First-principles data

r²SCAN on HSE06 geometries gives C on O's site next to a vacancy of O in HfZrO4 (space group Pc) (polar orthorhombic phase, Hf and Zr in alternate (001) planes, charge +1, spin 1/2, on the O site with 2 Hf and 2 Zr at a mean 2.19 Å and the O site with 2 Hf and 2 Zr at a mean 2.19 Å, about C1 symmetry, nucleus: Zr with 6 O at 2.06 to 2.28 Å and 1 C at 2.32 Å, 2.32 Å from the atom with the most spin) (remark: this charge is never the stable one) a quadrupole interaction constant eQV_zz/h for zirconium-91 of -14.4 MHz and a site spin magnetisation (Voronoi-cell integration) of 0.050 electrons.
r²SCAN on HSE06 geometries predicts that a Zr self-interstitial in monoclinic ZrO₂ (space group #14) (charge +1, spin 1/2, about C1 symmetry, nucleus: Zr with 7 O at 2.06 to 2.33 Å and 1 Zr at 2.57 Å, 2.57 Å from the atom with the most spin) (remark: not checked against measurements) has a quadrupole interaction constant eQV_zz/h for zirconium-91 of 44.1 MHz.